{"formula": "the reaction Rh(CH2CHCHCH2)(Cp)* → Rh(Cp)* + CH2CHCHCH2* on Rh(111) precovered with 5.7 NH per nm²", "case": "1.57 nm² cell", "xc": "r2SCAN+rVV10//rev-vdW-DF2", "remark": "the same calculation in rev-vdW-DF2 missed its lab check on clean surfaces' barriers; an adsorbate's ring lies on the surface, and has nearly left its metal; an adsorbed state may be short-lived; the barrier may be too high, as the path starts above the reactants' lowest state; the saddle has no imaginary mode on a rigid slab; DFT didn't follow the whole path; the slab's lower magnetic state isn't used", "energy barrier for the surface reaction from the adsorbed initial state [eV]": 1.00}
{"formula": "reaction Ni(dmap)2* → Ni(CH3N(CH3)CH2C(CH3)O)(dmap)* + H* on Al/Ni-terminated NiAl(110) precovered with 4.9 Al(CH3) per nm²", "case": "1.64 nm² cell, dmap: 1-dimethylamino-2-propoxide", "xc": "r2SCAN+rVV10//rev-vdW-DF2", "remark": "the same calculation in rev-vdW-DF2 missed its lab check on clean surfaces' barriers; the layer rearranges into a higher form than its reference, and a lower one may exist; an adsorbed state may be short-lived; the barrier may be too high, as the path starts above the reactants' lowest state", "energy barrier for the surface reaction from the adsorbed initial state [eV]": 1.16}
{"formula": "reaction Cu(P(CH3)3)(Cp)* → Cu(P(CH3)3)* + (Cp)* on Al-terminated θ-CuAl2(001) precovered with 21.9 Cu per nm²", "case": "periodic surface cell of 1.83 square nanometres", "xc": "rev-vdW-DF2", "remark": "this method missed its lab check on clean surfaces' barriers; an adsorbate's ring lies on the surface, and has nearly left its metal; it may split as it lands; the layer has a lower arrangement that the search missed; the saddle has no imaginary mode on a rigid slab; the layer is metastable", "energy barrier for the surface reaction from the adsorbed initial state [eV]": 0.03}
{"formula": "reaction Ir(acac)3* → Ir(CH₃C(O)CC(CH₃)O)(acac)2* + H* on Ir(211) predosed with 2.2 B per nm²", "case": "1.82 nm² cell, acac: acetylacetonate", "xc": "r2SCAN+rVV10//rev-vdW-DF2", "remark": "the same calculation in rev-vdW-DF2 missed its lab check on clean surfaces' barriers", "energy barrier for the surface reaction from the adsorbed initial state [eV]": 1.13, "transition-state energy referenced to the vapour-phase reactant [eV]": -2.59}